Calculated properties

Q: What does RPBE ΔSCF on r2SCAN+rVV10 geometries give for a surface Ta atom (bonded to 5 N, and to Cl of the adsorbate; 0.7 Å below the adsorbate-free surface's top heavy atom; one of 2 alike) beside intact adsorbed MoOCl4 on clean c-TaN(100) with a distorted structure (adsorbed at an areal density of 0.65/nm²) (remark: its lab check passed, but had no case like this; the thin slab distorts; the surface is metastable, as it has a lower form; partly dissociated, with a bond stretched by over 18%; the slab is probably too thin, so it may be 0.4 eV off; its calibration, in a metal, may not carry over; at best metastable, as a reacted form is lower)?
A: The EB(Ta 4f7/2) (EF = 0, calibrated to one experimental line) is 23.94 eV.

Q: What does RPBE ΔSCF on r2SCAN+rVV10 geometries give for a surface Ta atom (bonded to H and 10 Ta, and to N of the adsorbate; 0.1 Å above the adsorbate-free surface's top heavy atom) beside the adsorbed product of the step NH2* → NH* + H* (earlier: NH2 is adsorbed alone) on clean Ta(110) (adsorbed at an areal density of 0.81/nm²) (remark: the product may have lower forms)?
A: The EB(Ta 4f7/2) (EF = 0, calibrated to one experimental line) is 22.17 eV and the ΔBE(Ta 4f7/2) vs. the substrate peak is 0.61 eV.